[rVV10] 1T-TiSe2 [P-3m1], Hf substituting for Ti, 25% Hf: density of states within about 0.4 eV of the Fermi energy = 0.353 states/eV per atom
[SCAN+rVV10] Ti6NO2 [P-31m]: density of states within about 0.4 eV of the Fermi energy = 0.632 states/eV per atom